[DFT (LDA)] TaSn₄S₅Se₅ (Cm, monoclinic), two-dimensional structure, 1-layer slab (remark: doubtful): work function = 5.58 eV
[DFT (PBEsol)] Rh-Pd-Al compound Rh₄PdAl₅ (P4/mmm, tetragonal), (110) slab, 4.2 Å slab: work function = 4.90 eV
[DFT (r2SCAN)] titanium germanide Ti₂Ge (P4/nmm, tetragonal), (001) slab, 14.2 Å slab: work function = 3.66 eV
[hybrid DFT (HSE06)] barium palladium antimonide BaPd₂Sb₂ (P4/nmm, tetragonal), (100) slab, 9.4 Å slab: work function = 3.83 eV